formula  system  theory  remark  ¹⁷O quadrupolar coupling constant C_Q [MHz]  quadrupole asymmetry parameter η
low-density amorphous InGaZnO4 (4.75 g/cm³)  O atom (bonded to 1 In, 1 Ga and 1 Zn; 3.08 Å from the defect) at an O vacancy (charge 0; the missing O was bonded to 2 In and 1 Zn; nearest metals In at 2.1 Å, In at 2.2 Å, Zn at 2.5 Å, Zn at 2.8 Å and Zn at 3.6 Å)  DFT (r2SCAN)  such values missed their lab check; a learned potential made the glass  5.57  0.27